crystal	space group	case	theory	result
Y2Sc5GaN8	P4/mmm	-	PET-MAD-S 1.6 (machine-learned potential)	lowest optical phonon frequency at Γ (imaginary shown as negative) -157.3 cm⁻¹
cubic K3Bi	-	+2% uniaxial strain along [110]	PBEsol	lowest optical phonon frequency at Γ (imaginary shown as negative) 50.21 cm⁻¹
hcp Ir	-	-3% biaxial strain in the (0001) plane	GFN1-xTB (tight binding)	lowest optical phonon frequency at Γ (imaginary shown as negative) 61.45 cm⁻¹
ordered Ge0.25Si0.75	P2/m	+1% uniaxial strain along [100]	PET-OMAD-S (machine-learned potential)	lowest optical phonon frequency at Γ (imaginary shown as negative) 70.10 cm⁻¹
AgScPBr	R3m	-	PBE	lowest optical phonon frequency at Γ (imaginary shown as negative) 68.88 cm⁻¹; mean high-frequency relative permittivity 8.702; directionally averaged long-wavelength refractive index 2.950
ordered Sr0.5Ca0.5F2	R-3m	+1.5% biaxial strain in the (0001) plane	PET-OMAD-S (machine-learned potential)	lowest optical phonon frequency at Γ (imaginary shown as negative) 113.4 cm⁻¹
hexagonal ZnTe	P63mc	-	LDA	lowest optical phonon frequency at Γ (imaginary shown as negative) 36.23 cm⁻¹
PbO	-	sheet	AM05	lowest optical phonon frequency at Γ (imaginary shown as negative) 78.41 cm⁻¹
Ni2GeNb	Pmmn	-	PBEsol	lowest optical phonon frequency at Γ (imaginary shown as negative) 78.76 cm⁻¹
CuPt-ordered GaP0.5As0.5	-	+3% uniaxial strain along [0001], other dimensions held	MACE-MPA-0 (machine-learned potential)	lowest optical phonon frequency at Γ (imaginary shown as negative) 75.30 cm⁻¹
Al3NP2	P3m1	-	PBEsol	lowest optical phonon frequency at Γ (imaginary shown as negative) 86.39 cm⁻¹
Zr2CN	P4/mmm	-1.5% uniaxial strain along [001]	PBEsol	lowest optical phonon frequency at Γ (imaginary shown as negative) 220.0 cm⁻¹
ordered Sc0.6In0.4N	Immm	-	PET-OMat-S (machine-learned potential)	lowest optical phonon frequency at Γ (imaginary shown as negative) 107.0 cm⁻¹
BaSrTi2O6	P4mm	+2.4% uniaxial strain along [100], other dimensions held	rigid-ion Morse (force field)	lowest optical phonon frequency at Γ (imaginary shown as negative) 110.6 cm⁻¹
CdHg3STe3	Pmm2	+2.25% uniaxial strain along [100], other dimensions held	Stillinger-Weber (force field)	lowest optical phonon frequency at Γ (imaginary shown as negative) 42.30 cm⁻¹
SiC	P63/mmc	+2% uniaxial strain along [11-20]	PBE	lowest optical phonon frequency at Γ (imaginary shown as negative) 112.2 cm⁻¹